DFT results

Compound  Symmetry  System  Functional  V_rel(pair) − ΣV_rel(isolated defects) [Å^3]  Maximum displacement d_max of the host atoms [Å]  Bader charge on Ag [e]  Nearest Ag–Cu separation [Å]  Offset Δr(Ag) from the lattice site [Å]  Bader charge on H [e]
copper  Fm-3m, no. 225  pair of substitutional silver (replacing copper) and interstitial hydrogen atoms, 108-site supercell, pair separation 4.00 Å, 1 common host neighbor, H coordinated by 6 Cu  r2SCAN  -0.1  0.07  -0.17  2.57  0.01  -0.28